Calculations on the gas-phase abstraction Si(CH3)4 + F → Si(CH2)(CH3)3 + HF with r2SCAN-D4//ωB97X-D3(BJ) yield a reaction enthalpy at 298 K of -149.5 kJ/mol.
Calculations on interstitial Co in amorphous TeO2 (ensemble mean over amorphous models, lowest-energy site in each) with r2SCAN+rVV10 on r2SCAN geometries (remark: not checked against measurements; a learned potential made the glass) yield a transition level above valence band (+3/+2) of 0.52 eV and a transition level above valence band (+2/0) of 1.71 eV.
Calculations on the complex formed by a substitutional C impurity at the N site and a B antisite on the N site in h-boron nitride (P63/mmc, no. 194) (at the measured lattice, charge 0, spin 1/2, about C1 symmetry, nucleus: B with 2 N at 1.45 to 1.48 Å and 1 C at 1.61 Å, 3.36 Å from the atom with the most spin) with DFT-HSE06 (remark: in a test radical the isotropic part was over 25% off the all-electron value) yield an isotropic ¹¹B hyperfine coupling a of 31.3 MHz and an axial ¹¹B hyperfine coupling b (A∥ = a + 2b) of 3.71 MHz.
With PBEsol on HSE06 geometries, we obtain for a substitutional Re impurity at the Mg site in rock-salt magnesium oxide (charge +1, spin 1, about D4h symmetry, nucleus: Re with 6 O at 2.06 to 2.13 Å, part of the defect and with the most spin) a net spin on the atom (in its Voronoi cell) of 1.444 electrons.
Calculations on F on O's site next to Si on Hf's site in HfSiO4 (I41/amd) (charge +2, spin 1/2, about C1 symmetry, nucleus: Si with 4 O at 1.57 to 1.67 Å, 1.67 Å from the atom with the most spin) with DFT-HSE06 yield a net spin on the atom (in its Voronoi cell) of -0.014 electrons, a net s spin on the atom (in its PAW sphere) of -0.003 electrons, a net p spin on the atom (in its PAW sphere) of -0.010 electrons and a net d spin on the atom (in its PAW sphere) of -0.005 electrons.
Calculations on atomic Cl adsorbed on Al/Cu-terminated η2-CuAl(001) (axes b < c < a) with detailed balance with unit sticking on optB88-vdW//rev-vdW-DF2 (remark: the same calculation in rev-vdW-DF2 missed its lab check on binding energies) yield a log10 of the desorption rate constant in s⁻¹ (200 °C) of -29.3, a log10 of the desorption rate constant in s⁻¹ (300 °C) of -21.8 and a log10 of the desorption rate constant in s⁻¹ (400 °C) of -16.5.
Calculations on the etch step (*Ge)GeF3 + Br(g) → *Ge• + GeBrF3(g) (Br• breaking the last Ge-Ge back bond; once the site has reacted with 2 F2) on Ge(110), with one F on each top Ge atom (1.36 nm² cell) with rev-vdW-DF2//r2SCAN+rVV10 (remark: r2SCAN+rVV10 missed its lab check on barriers; semilocal DFT tends to lower or remove radicals' barriers) yield an activation barrier (from the adsorbed state) of 0.14 eV.
Calculations on Pt on Al's site in alpha-Al2O3 (R-3c) (net spin 2 μB at charge -1 and 1 μB at charge -2) with HISS + one-dimensional multiphonon theory with HSE06 coupling (remark: one charge is never the lowest (negative U); from an extrapolated curve; other routes probably dominate; such values missed their lab check badly, and real capture can be far faster) yield a direct multiphonon capture cross-section at 300 K (electron capture at charge -1) of 4.8e-19 cm².
With PBE0-D3(BJ)/SMD//B3LYP-D4, we obtain for the aqueous oxidation of the Si-Si bond of SiF3-SiF3 (a cluster model of silicon) by peracetic acid (3 further explicit waters, etchant at 1 mol/L, multistep oxidation) (remark: this method missed its lab check; no saddle was found, so a constrained structure stands in for it) a Gibbs energy of the fourth transition state relative to the separated reactants (Si-O breaks and H transfer, 25 °C) of 4.7 kJ/mol.
With ωB97M-V//ωB97X-D3(BJ), we obtain for gaseous CoF(iPr-amd) (name: (N,N'-diisopropylacetamidinato)fluorocobalt) a ground-state spin multiplicity of 4.
Calculations on zinc blende GaN with Fe on 8.33% of the cation sites (stress-free, one quasi-random Ga44Fe4N48 cell) with HSE06 on r2SCAN+rVV10 geometries (remark: this method missed its lab check; an electronic state is unsure) yield a theoretical band gap (counting any defect levels) of 2.45 eV.
Calculations on the aqueous cleavage of the Si-C bond of Si(OSiH3)2(OH)-CH3 (a cluster model of a low-k organosilicate) by water (helped by ethylenediamine) (3 further explicit waters, etchant at 1 mol/L, associative path) with r2SCAN-D4/SMD//B3LYP-D4 (remark: this method missed its lab check) yield a Gibbs energy barrier at 25 °C (largest rise from the reactants or any minimum reached first) of 143.4 kJ/mol and a log10 of the Eyring rate per bond in s⁻¹ (25 °C, 1 mol/L of etchant) of -12.3.